DFT results

Compound; Symmetry; Method; Remark; Formation energy [eV/atom]
ZrSc2Hg; P4/mmm; PBEsol; -; -0.29
La2NAs; P4/mmm; MACE-MPA-0 (machine-learned potential); -; -1.12
Cu2Cr3NbS8; R-3m; PBEsol; -; -0.74
SnCa2Ba; Cmcm; AM05; -; -0.50
Zn2Au3AgMg2Ba2; C2; r2SCAN; -; -0.46
SnHfCa2PN3; Pm; MACE-MPA-0 (machine-learned potential); -; -0.83
Fe7Pt; Pmmm; OFR2; doubtful: it includes the strain energy of another functional's geometry; -0.02
Ru4CrV5; P4/mmm; r2SCAN; -; -0.28